DFT results

According to HSE06, the H_i⁰ defect in C1 Ge9 [Cm] (30-atom cell, Ge-rich growth conditions) (remark: doubtful: it includes the strain energy of another functional's geometry) has a defect formation enthalpy ΔHf of -0.71 eV.

According to OFR2, the V_Ag⁰ defect in Ag1 Pd1 Sc2 [P4/mmm] (32-atom cell, chemical potentials of the pure elements) (remark: doubtful: it includes the strain energy of another functional's geometry) has a defect formation enthalpy ΔHf of 1.39 eV.

At the vdW-DF3-opt2 level, a neutral Te vacancy (site 3 of 3) in Ba2AlTe4 [P21/m] (28-atom cell, from the pure elements) (remark: doubtful: it includes the strain energy of another functional's geometry) shows a defect formation enthalpy ΔHf of 1.13 eV.

According to PBEsol, a neutral O interstitial in Nb3Pd2 [I4/mmm] (25-atom cell, Pd-rich) has a defect formation enthalpy ΔHf of -3.22 eV.